compound; symmetry; system; functional; remark; result
C (carbon); Fd-3m, no. 227; stretched along [111], otherwise unconstrained; RPBE; not checked against measurements; engineering tensile strain at the peak stress 12.5 %
gas-phase reaction ScCp2Et → ScCp2 + Et; -; -; CCSD(T)//PBE0-D3(BJ); not checked against measurements; bond dissociation enthalpy at 298 K 261.0 kJ/mol